Q: What does RPBE//r²SCAN+rVV10 give for the ligand transfer F* + AlCl(CH3)2 → CH3* + AlFCl(CH3), which hands CH3 to a top Mg atom (originally bonded to 5 F) on MgF2(110) (1.58 nm² cell) (remark: r2SCAN+rVV10 missed its lab check on barriers; a higher saddle may lie on the way; a lower path may exist; the barrier may be largely the molecule's release from another site; the saddle may be that of another motion)?
A: The ΔE‡ relative to the adsorbed state is 1.88 eV, the ETS − E_separated reactants is 1.01 eV and the barrier for the reverse step, starting from the adsorbed products is 0.42 eV.

Q: What does transition-state theory on RPBE-D3(0) on r²SCAN+rVV10 geometries give for one He atom on unsupported pristine monolayer MoTe2 in the 1H phase (remark: not checked against measurements; rough, by a factor of ten or more; no tunnelling)?
A: The common logarithm of the passage rate in s⁻¹ through one opening from gas at 1 bar and 25 °C is -58.3 and the common logarithm of the passage rate in s⁻¹ through one opening from gas at 1 bar and 400 °C is -22.0.

Q: What does DD-r²SCAN give for indium-site palladium in zinc blende InP (F-43m, cubic) (overall spin moment 3 μB when the defect charge is 0, 2 μB when it is -1) (remark: the spin is unsure; such values missed their lab check)?
A: The FWHM at 0 K of the luminescence from electron capture by a centre of charge 0 is 0.13 eV and the emission FWHM at 0 K for hole capture in charge state -1 is 0.12 eV.

Q: What does harmonic transition-state theory on r²SCAN+rVV10//rev-vdW-DF2 give for the reaction Ti(HN(CH3)2)CpN* → TiCpN* + HN(CH3)2* on N/Ti-terminated TiN(100) (remark: the same calculation in rev-vdW-DF2 missed its lab check on barriers; a lower minimum than the products' lies just after the saddle)?
A: The log10 of the reverse rate constant in s⁻¹ at 300 °C, per site at unit coverages is 2.0.

Q: What does RPBE-D3//r²SCAN+rVV10 give for MgCp2 adsorbed on bare rutile TiO2(110) (coverage 0.87 per nm², reacted: split into MgC5H5 (on O) and C5H5 (on Ti), 5 Mg-C bonds opened) (remark: not checked against measurements; depends on the slab's thickness; other products may be lower)?
A: The reactive adsorption energy relative to the gas-phase molecule (negative = exothermic) is -1.71 eV.

Q: What does PBE0-D3(BJ)//ωB97X-D3(BJ) give for the gas-phase dissociative electron attachment e⁻ + WOCl4(py) → WOCl3(py)⁻ + Cl (py: pyridine) (remark: not checked against measurements)?
A: The thermodynamic energy threshold E_thr at 0 K is 0.45 eV.

Q: What does HSE06 ΔSCF on r²SCAN+rVV10 geometries give for a Si atom (in ClH2Si; bonded to 2 H and Cl, and to O of the surface) of reacted SiH2Cl2 (split into ClH2Si (on O) and Cl (on Zn)) on (0001)-oriented wurtzite-phase ZnO, surface-hydroxylated to 5.6 bridging OH groups/nm² (θ = 0.92 nm⁻²) (remark: its lab check passed, but had no case like this; the slab has an unscreened polarization field; the slab's own field lowers the top's lines by roughly 0.2 eV against the substrate's; other products may be lower)?
A: The EB(Si 2p3/2) (adsorbate-free surface E_vac = 0, calibrated to one experimental line) is 105.04 eV.

Task: estimate the r²SCAN+rVV10 result for the band of the antisymmetric Hf-O stretch of OH bonded to two Hf (3 modes per cell) at the reacting site after the step O-H* + HfCl4 → O-HfCl3* + HCl on hydroxylated (001) surface of monoclinic HfO2 with 7.6 bridging OH groups per nm² (slab model with a cell area of 1.1 nm²) (remark: the product may have lower forms; less sure, as it couples to atoms that were held).
Answer: relative weight of the specified vibration in the band 39 %

Task: estimate the r²SCAN ΔSCF on HSE06 geometries result for an O atom (bonded to 3 Al at 1.74 to 1.84 Å; 3.3 Å from the defect's centre; 1.4 Å into the amorphous Al2O3 from the interface at the N face (000-1) of Al0.25Ga0.75N) at an N dangling bond (backed by two Ga and one Al) with O in place of the N (charge 0; 1.2 Å into the Al0.25Ga0.75N from the interface at the N face (000-1) of Al0.25Ga0.75N) in a stack of Al2O3-on-Al0.25Ga0.75N heterostructure with (0001) substrate orientation (remark: atoms' shifts narrowly missed their lab check; one small model of the interface; the glass has partly ordered).
Answer: O 1s core-level shift with respect to the mean binding energy in the interior of a-Al2O3 without the defect 0.16 eV

Q: What does PBEsol ΔSCF on r²SCAN+rVV10 geometries give for a C atom (in a molecule with no bond to the surface; bonded to H, 2 C and Zr; one of 5 alike) of intact adsorbed ZrCp(NMe2)3 on α-cristobalite SiO2(101) with 2.4 OSiMe3 and 2.4 OH per nm² (coverage 0.61 per nm²) (remark: not checked against measurements; one of several forms of this termination)?
A: The C 1s CLS vs. gaseous ZrCp(NMe2)3 (C bonded to H, 2 C and Zr) is -0.75 eV.

Q: What does HSE06 ΔSCF on r²SCAN+rVV10 geometries give for a surface O atom (bonded to 2 Zr; accepting an H bond from N; 0.4 Å below the adsorbate-free surface's top heavy atom) beside reacted Ta(NMe2)5 (turned into C10H31N5Ta (with H from the slab, on O)) on hydroxylated m-ZrO2(-111) at a bridging OH coverage of 4.5 nm⁻² (θ = 0.75 nm⁻²) (remark: its lab check passed, but had no case like this; other products may be lower)?
A: The EB(O 1s) (adsorbate-free surface E_vac = 0, calibrated to one experimental line) is 533.56 eV and the O 1s binding energy shift relative to the substrate peak is -1.08 eV.

Q: What does DD-PBE0 on HSE06 geometries give for Au on Ga's site in zinc-blende GaP (F-43m) (charge +1, spin 3/2, about Td symmetry, nucleus: Ga with 4 P at 2.36 Å, 9.44 Å from the atom with the most spin, mean of 4 alike) (remark: the ground state is unsure; the isotropic part lacks core polarization)?
A: The A_iso(⁶⁹Ga) is -1.20 MHz and the b(⁶⁹Ga) (axial hf term, A∥ = a + 2b) is 0.03 MHz.

Q: What does r²SCAN on HSE06 geometries give for a calcium interstitial defect in diamond cubic Si (charge 0, spin 1, about C3v symmetry, nucleus: Si with 4 Si at 2.33 to 2.49 Å and 1 Ca at 2.82 Å, 2.82 Å from the atom with the most spin, mean of 3 alike) (remark: probably depends on the cell's size)?
A: The spin density integrated over the atom's Voronoi cell is 0.072 electrons.

Q: What does HSE06 give for Ni_W–H_ad complex in free-standing monolayer 2H-WS2 (remark: such values missed their lab check)?
A: The ε(-/2-) − Ev is 2.56 eV, the Ec − ε(-/2-) is -0.20 eV and the position of the -1/-2 defect transition level relative to E_vac is -3.55 eV.

Q: What does HISS give for aluminum-site calcium paired with an aluminum-site vacancy in 2H-AlN (overall spin moment 2 μB when the defect charge is +2, 1 μB when it is +1) (remark: the same atoms are lower as another defect; this method missed its lab check)?
A: The ε(2+/+) − Ev is 1.24 eV and the Ec − ε(2+/+) is 5.38 eV.

Task: estimate the r²SCAN+rVV10 result for H-covered GaN(10-10) at a coverage of 4.1 H atoms/nm², starting from the clean surface (in-plane supercell area: 0.99 nm2).
Answer: change in vacuum level on surface modification, aligned to the potential in the slab interior -0.05 eV

Task: estimate the optB88-vdW//rev-vdW-DF2 result for the reaction SiHN(CH3)2* → N(CH3)2* + SiH* on Si/Ti-terminated Ti5Si3(0001) (remark: not checked against measurements; the program warned about an electronic state).
Answer: reaction energy at infinite separation of the adsorbed species 0.04 eV

Task: estimate the r²SCAN result for interstitial H next to interstitial H in zinc-blende GaSb (F-43m) (charge 0, C1 but nearly Cs symmetry, local vibrational mode: the highest of 4, mainly a stretch of H-H).
Answer: change in harmonic vibrational wavenumber upon substituting deuterium for both hydrogen atoms in the defect -1202.7 cm^-1 and H/D wavenumber ratio in the harmonic approximation on deuteration of both of the defect's hydrogen atoms 1.414

Q: What does r²SCAN+rVV10 give for the reaction Si-O + CH3OH → Si-OCH3 + H-O of one molecule with one Si-O bond in OSG network (SiCOH) of composition Si30C10O55H30 with a third as many CH3 groups as silicon atoms (initial state with the molecule next to one representative site: d(Si–O) = 1.6 Å, ∠Si–O–Si = 147°, attacked Si neighbors 4 O, leaving O neighbors 2 Si) (remark: the glass is a bond-switching model)?
A: The Bader effective charge of the Si being attacked is 3.27 e, the atoms-in-molecules (AIM) net charge of the leaving oxygen is -1.64 e, the Bader charge of the oxygen from the molecule is -1.19 e and the q_Bader(transferred H) is 0.62 e.

Task: estimate the transition-state theory on rev-vdW-DF2 with r²SCAN+rVV10's prefactor result for a single Mn adatom on uncoated ZrN(100) (remark: the same calculation in r2SCAN+rVV10 missed its lab check on barriers; the program warned about an electronic state).
Answer: adatom hop rate per path along the easy diffusion direction at 25 °C 390 s⁻¹, adatom hop rate per path along the easy diffusion direction at 100 °C 41000 s⁻¹, adatom hop rate per path along the easy diffusion direction at 250 °C 8.3e+06 s⁻¹ and adatom hop rate per path along the easy diffusion direction at 400 °C 1.6e+08 s⁻¹

Q: What does PBEsol on HSE06 geometries give for an aluminum substitutional paired with a nitrogen substitutional in Ge-I (at the measured lattice, charge -1, spin 1/2, about Cs symmetry, nucleus: N with 1 Al at 1.90 Å and 2 Ge at 1.94 to 1.95 Å, part of the defect, 2.87 Å from the atom with the most spin) (remark: this charge is never the stable one; the sign means little, as η is near 1)?
A: The quadrupolar coupling constant CQ for nitrogen-14 is -2.24 MHz.

Q: What does HSE06 on r²SCAN geometries give for an O atom (bonded to 1 Ga and 2 Zn; 3.49 Å from the defect) at interstitial H (charge -1; as H on metal; nearest metals Ga at 1.7 Å, In at 1.9 Å, In at 2.3 Å, Zn at 3.2 Å and Ga at 3.5 Å) in amorphous In-Ga-Zn oxide (In:Ga:Zn = 3:1:2) (remark: such values missed their lab check; a learned potential made the glass; usually not the lowest form at this charge)?
A: The C_Q(¹⁷O) is 4.41 MHz.

Task: estimate the harmonic transition-state theory on r²SCAN+rVV10//rev-vdW-DF2 result for *NHN → *NH + *N over Pt(111) (remark: the same calculation in rev-vdW-DF2 missed its lab check on barriers).
Answer: log10 of the forward rate constant in s⁻¹ at 200 °C -5.6, log10 of the forward rate constant in s⁻¹ at 300 °C -2.4, log10 of the forward rate constant in s⁻¹ at 400 °C -0.1 and log10 of the reverse rate constant in s⁻¹ at 300 °C, per site at unit coverages -10.5

Task: estimate the RPBE on r²SCAN geometries result for vacancy-mediated cobalt diffusion in RhSi (Pnma, orthorhombic) (substitutional on the Rh site, paired with a Rh vacancy, b < a < c setting).
Answer: μ(Co) in the lowest-energy state 0.67 μ_B